Calculated properties

melt-quenched amorphous InGaZnO4 (quench rate 270 K/ps), O atom (bonded to 2 Ga and 2 Zn; 3.22 Å from the defect) at an O vacancy holding two H (charge +2; as one H on metal and a hydroxyl; the missing O was bonded to 3 Zn; nearest metals Zn at 1.8 Å, Zn at 2.2 Å, Zn at 2.5 Å, Zn at 3.2 Å and In at 3.7 Å) by r²SCAN (remark: such values missed their lab check; a learned potential made the glass) → ¹⁷O quadrupole coupling constant (C_Q) 3.68 MHz, asymmetry η_Q of the quadrupole coupling tensor 0.72